DFT results

[r²SCAN+SOC] monoclinic C3Nb2Ta in P2/m, No. 10: density of states within about 0.4 eV of the Fermi level = 0.332 states/eV per atom